hydroxylated α-Al2O3(0001) surface with 15.3 bridging OH groups per nm², intact adsorbed AlI3, coverage 0.73 per nm²
functional: r2SCAN on r2SCAN+rVV10 geometries
ΔVL on adsorption with respect to the adsorbate-free substrate: 2.14 eV

amorphous In-Zn oxide (In:Zn = 2:1), In atom (bonded to 5 O; 2.68 Å from the defect) at an O vacancy holding one H (charge +1; as H on metal; the missing O was bonded to 3 In and 1 Zn; nearest metals In at 2.0 Å, Zn at 2.2 Å, In at 2.2 Å, In at 2.7 Å and Zn at 3.3 Å)
functional: HSE06 on r2SCAN geometries
remark: such values missed their lab check, which had only other elements; a learned potential made the glass
¹¹⁵In quadrupolar coupling constant C_Q: 142 MHz

baddeleyite-type hafnium oxide, silicon–niobium complex (SiHf–NbHf), charge +1
functional: r2SCAN
remark: such values missed their lab check
initial-state shift in O 1s core-electron binding energy (ΔCEBE) from its perfect-crystal value, for a single atom 2.8 Å from the defect center: 0.30 eV
initial-state shift in O 1s core-electron binding energy (ΔCEBE) from its perfect-crystal value, for a single atom 3.1 Å from the defect center: 0.48 eV
initial-state shift in O 1s core-electron binding energy (ΔCEBE) from its perfect-crystal value, for a single atom 3.3 Å from the defect center: -0.34 eV
initial-state shift in O 1s core-electron binding energy (ΔCEBE) from its perfect-crystal value, for a single atom 3.5 Å from the defect center: 0.74 eV
initial-state shift in O 1s core-electron binding energy (ΔCEBE) from its perfect-crystal value, for a single atom 3.6 Å from the defect center: 0.10 eV
initial-state shift in O 1s core-electron binding energy (ΔCEBE) from its perfect-crystal value, for a single atom 3.8 Å from the defect center: 0.52 eV

β-gallium oxide (space group C2/m), potassium replacing gallium (KGa), on the Ga site with 4 O neighbours at a mean 1.84 Å, net spin 4 μB at charge +2 and 3 μB at charge +1, in a metastable form at charge +1
functional: r2SCAN
remark: the same atoms are lower as another defect; the spin is unsure; one charge would lose its carrier to a band; the host also self-traps holes; such energies were too low in their lab check
optical ionization energy (vertical) for hole detrapping from charge +2: 0.48 eV